We ran r2SCAN+rVV10 on the reaction Mo(cht)(CO)3 → Mo(cht)(CO)2* + CO* (Mo(cht)(CO)3 = tricarbonyl(cycloheptatriene)molybdenum) at a full inhibitor layer of aniline (bound by aniline → C6H6N* + ½ H2; 2.6 per nm²) on bare molybdenum(110) (in-plane cell area 1.54 nm²) (remark: not checked against measurements) and found that its reaction energy (from the separated reactants to the adsorbed products) is -0.38 eV.